DFT results

wurtzite GaN (P63mc)
functional: the Wannier-Mott model (on r2SCAN's masses and permittivity)
remark: by the Wannier-Mott model
calculated exciton binding energy E_b accounted for in the optical band gap: 0.06 eV

monoclinic MgZn₂Al₃Sb₃Te₃ (P2₁, monoclinic)
functional: the Wannier-Mott model (on r2SCAN's masses and permittivity)
remark: by the Wannier-Mott model
calculated exciton binding energy E_b accounted for in the optical band gap: 0.02 eV